Computed values

1. clean Al(100) surface after addition of 0.8 F/nm², recoil ejection of AlF from the surface, 3.124 eV outward recoil normal to the surface applied to all of AlF including shared ligands, one trajectory, 8 Al-Al and 1 F-Al bonds to the surface, Al 1.16 Å below the highest atom, A = 1.27 nm², T = 0 K: r2SCAN molecular dynamics pull-back force on AlF at 15.23 fs 1.25 eV/Å, pull-back force on AlF at 30.71 fs 0.84 eV/Å, pull-back force on AlF at 48.32 fs 0.74 eV/Å, pull-back force on AlF at 68.95 fs 0.86 eV/Å, pull-back force on AlF at 90.76 fs 0.90 eV/Å, pull-back force on AlF at 121.82 fs 0.63 eV/Å